Calculated properties

With r2SCAN+rVV10, we obtain for Sb$_{2}$TeS$_{2}$ (space group C2/m) a VBM-referenced center of mass of the occupied Te 5p partial DOS of -2.36 eV, a number of electrons in occupied 3p states per S atom of 4.5 and a VBM-referenced center of mass of the occupied S 3p partial DOS of -2.82 eV.

With r2SCAN, we obtain for PdPt$_{2}$Ga$_{2}$ intermetallic (space group R$\bar{3}$m) an absolute value of the nuclear quadrupole coupling constant of gallium of 28.8 MHz and a highest Ga NQR frequency of 14.4 MHz.

With r2SCAN+rVV10, we obtain for Mg$_{4}$Te$_{3}$S (space group Pmm2) an average partial charge on magnesium by Bader partitioning of 1.63 e, an average partial charge on tellurium by Bader partitioning of -1.60 e and an average partial charge on sulfur by Bader partitioning of -1.70 e.

With r2SCAN+rVV10, we obtain for C8H14O8 (space group P-1) a ΔE(VB1–VB2) of 0.02 eV.